Simulation summary

[ωB97M-V//ωB97X-D3(BJ)] the gas-phase dissociation RhH(CO)3⁺ → RhH(CO)2 + CO⁺ (remark: not checked against measurements): dissociation energy D_0 = 7.42 eV
[ωB97M-V//ωB97X-D3(BJ)] gas-phase dissociation AlF3(py)⁻ → AlF2(py) + F⁻, py: pyridine (remark: not checked against measurements): dissociation energy D_0 = 5.02 eV